DFT results

formula & space group & system & method & remark & result \\
\hline
V$_4$WOs & Cmmm & - & DFT (LDA) & - & density of electronic states g(E) within roughly 0.2 eV on either side of the Fermi level 0.485 states/eV per atom \\
InAl3N2As2 & Cm & on the lattice of GaAl3N2As2 & rVV10 & - & density of electronic states g(E) within roughly 0.2 eV on either side of the Fermi level 0.075 states/eV per atom \\
PtAlF$_6$ & C2/m & - & DFT-HSE06 & doubtful: the average over energy may be far from the value at the Fermi level itself, and can even change the other way & density of electronic states g(E) within roughly 0.2 eV on either side of the Fermi level 0.649 states/eV per atom \\
InAl$_5$ & Pmmm & at the lattice parameters of AgAl$_5$ & AM05 & - & density of electronic states g(E) within roughly 0.2 eV on either side of the Fermi level 0.377 states/eV per atom \\
WRh2 & Immm & - & HISS & - & density of electronic states g(E) within roughly 0.2 eV on either side of the Fermi level 0.547 states/eV per atom; average Fermi velocity 6.523 10⁵ m/s; Hill shear modulus 151.3 GPa; E$_{Hill}$ 394.0 GPa; Poisson's ratio (Hill) 0.302; polycrystalline longitudinal elastic wave velocity v$_l$ 5.891 km/s \\
Si3Te4 & R-3m & - & r²SCAN+rVV10 & doubtful & density of electronic states g(E) within roughly 0.2 eV on either side of the Fermi level 0.452 states/eV per atom \\
PbGe$_5$Si$_2$ & Pmm2 & - & SCAN & - & density of electronic states g(E) within roughly 0.2 eV on either side of the Fermi level 0.021 states/eV per atom \\
Cd5Cu & P4/mmm & - & rVV10 & - & density of electronic states g(E) within roughly 0.2 eV on either side of the Fermi level 0.380 states/eV per atom \\